DFT results

rev-vdW-DF2 predicts that a bilayer of SnSSe (S-Sn-Se from the bottom) midway between AbC AcB and AbC BaC stacking (sites lettered from the bottom, anions in capitals) (remark: not checked against measurements) has a ΔV (top vacuum − bottom vacuum) of 560.5 mV.
r2SCAN+rVV10//rev-vdW-DF2 predicts that an atom of chlorine bound to the silicon-terminated (111) face of NiSi₂ already covered with 1.7 PF₃ units per square nanometer (in-plane cell area 1.15 nm²) (remark: the same calculation in rev-vdW-DF2 missed its lab check on clean surfaces; an adsorbed state may be short-lived) has an energy of adsorption (negative = exothermic) of -3.75 eV and a ΔE_ads relative to the clean surface (positive = weaker adsorption) of -0.08 eV.